Within SevenNet-l3i5 (machine-learned potential), a neutral Nb vacancy (V(Nb)) in CoNbGe2 in P4/nmm (pure-element reservoirs, 32-atom supercell) is found to have a defect formation energy of 2.30 eV.
Within WC, the (100) surface of Cs4RhO4 in I4/m (8.6 Å film) (remark: not the ground state; doubtful: it includes the strain energy of another functional's geometry) is found to have an E_surf of 0.41 J m-2.
The (100) surface of SrScHfPt2 in I-4m2 (9.1 Å thick) was studied in rev-vdW-DF2 (remark: doubtful: it includes the strain energy of another functional's geometry), where its E_surf equals 1.45 J m-2.
Within mBEEF, the (100) surface of ZrPS in P4/nmm (5.3 Å thick) (remark: doubtful: it includes the strain energy of another functional's geometry) is found to have an E_surf of 1.03 J m-2.
The (11-20) surface of MgBe2Zn2S5 in R3m (7.3 Å thick) was studied in N12-SX, where its theoretical lowest direct bandgap equals 4.288 eV.
Within DFT-PBEsol, Rb5TlCl2Br4 in Cm is found to have a VRH shear modulus G of 7.36 GPa, a Hill Young's modulus EH of 19.10 GPa, a highest Γ-point phonon frequency of the simulation cell of 136.4 1/cm, a formation energy referenced to the P-3m1 phases of Tl3ClBr2 and Rb3ClBr2 of 1.580 meV/atom, a νH of 0.297 and a polycrystalline longitudinal sound velocity of 2.603 km s⁻¹.
A neutral Nb vacancy (V(Nb)) (site 1 of 3) in Ta5Nb3C4 in Cm (periodic cell with 36 atoms) was studied in MS-PBEl, where its electronic density of states near the Fermi level (within about 0.4 eV) equals 0.407 states/eV per atom.
Within DFT (r2SCAN), Nb2TiVS6O2 in C2/m is found to have an electronic density of states near the Fermi level (within about 0.4 eV) of 0.258 states/eV per atom, a spin polarization near the Fermi level of 41.64 % and a largest local spin magnetic moment μ_spin of 1.748 μ_B.
Within SevenNet-l3i5 (machine-learned potential), Mg2GeSi2O8 in C2/m is found to have a K0 of 107 GPa.
The (110) surface of AuGa in Pnma (9.3 Å thick) was studied in DFT (r2SCAN), where its electron work function equals 4.40 eV.
The (110) surface of Fe2CoGe in F-43m (4.0 Å film) was studied in r²SCAN+rVV10, where its largest local spin magnetic moment μ_spin equals 3.009 μ_B.
NbAu2 in P6/mmm was studied in DFT (LDA), where its electronic density of states near the Fermi level (within about 0.4 eV) equals 0.383 states/eV per atom.
Au2Ag8In in C2/m was studied in SOGGA, where its electronic density of states near the Fermi level (within about 0.4 eV) equals 0.276 states/eV per atom.
A Cr-for-Al substitution (Cr(Al)) in fluorite-type PtAl2 in Fm-3m (substituted fraction x = 1/16) was studied in PBEsol+DMFT, where its largest persistent d-electron local moment in the paramagnet equals 4.019 μ_B and its largest unscreened (instantaneous) d-shell local moment equals 4.163 μ_B.
Within DFT (r2SCAN), a Pb-for-Ir substitution (Pb(Ir)) in A15 V3Ir in Pm-3n (with 25% lead) is found to have an a of 4.819 Å, a mean dopant–neighbour distance over the 12 closest atoms of 2.777 Å and a relative change in volume per atom of 3.976 %.
Within SevenNet-l3i5 (machine-learned potential), Zn2SiGeAs4 in Ama2 is found to have a V/N of 23.1 Å^3/atom.
The (010) surface of SnSeTe in Pnma (8.0 Å thick) was studied in rev-vdW-DF2, where its E_vac − E_VBM equals 5.05 eV.
Within DFT-PBEsol, Hf2Se3 in P21/m is found to have an electronic density of states near the Fermi level (within about 0.2 eV) of 0.444 states/eV per atom.
The (001) surface of LaRhGe in C2/m (5.2 Å thick) was studied in DFT (r2SCAN), where its electron work function equals 2.37 eV.
The (11-20) surface of Hf2ZrNbN3 in R3m (7.9 Å film) was studied in PET-OMat-S (machine-learned potential), where its E_surf equals 1.91 J m-2.
Within hybrid DFT (HSE06), a Ge-for-In substitution (Ge(In)) (6-fold site) in MgIn2O4 in Imma (substituted fraction x = 1/8) (remark: doubtful: it includes the strain energy of another functional's geometry) is found to have an energy of substitution of 0.76 eV.
Within r²SCAN+rVV10, the (110) surface of Ti5WCo4 in P4/mmm (6.4 Å thick) is found to have an E_surf of 2.50 J m-2.
Within DFT (LDA), the (010) surface of Mo2SiGe3 in Cm (8.2 Å thick) (remark: doubtful: it includes the strain energy of another functional's geometry) is found to have an E_surf of 2.48 J m-2.
A (100) surface slab of Nb2Au (approx. thickness 8 Å, W instead of the outermost Nb) was studied in AM05 (remark: doubtful: the average over energy may be far from the value at the Fermi level itself, and can even change the other way), where its electronic density of states near the Fermi level (within about 0.2 eV) equals 0.822 states/eV per atom.
Y2CI2 in R-3m was studied in rVV10, where its V/N equals 27.4 Å^3/atom.
Within r²SCAN+D3(BJ)-ATM+SOC, a 2D form of InS in R-3m (thickness of 2 layers) is found to have an E_vac − E_VBM of 6.33 eV.
HfNbCSn in P63mc was studied in mBEEF (remark: doubtful: it includes the strain energy of another functional's geometry), where its formation energy equals -0.65 eV atom⁻¹.
The (10-10) surface of Ba3FeSb2O6 in P-3m1 (10.0 Å thick) was studied in vdW-DF (remark: not the ground state; doubtful: it includes the strain energy of another functional's geometry), where its E_surf equals 0.39 J m-2.
Sr3Ti2SnO9 in P-3m1 was studied in hybrid DFT (HSE06), where its theoretical largest gap near EF equals 4.188 eV and its theoretical HOMO-LUMO gap equals 4.188 eV.
The (110) surface of LiPdH in P4/mmm (3.9 Å thick) was studied in DFT (r2SCAN), where its E_surf equals 0.98 J m-2.
GaAl4As4Sb in I-4m2 was studied in DFT-PBEsol (remark: doubtful), where its static relative permittivity equals 13.1.
A Mg-for-Sr substitution (Mg(Sr)) (8-fold site) in Sr3WO6 in P21/c (with 16.7% magnesium) was studied in hybrid DFT (HSE06), where its a equals 5.727 Å, its b equals 5.927 Å, its c-axis lattice parameter equals 10.11 Å, its mean dopant–neighbour distance over the 8 closest atoms equals 2.626 Å and its relative change in volume per atom equals -4.147 %.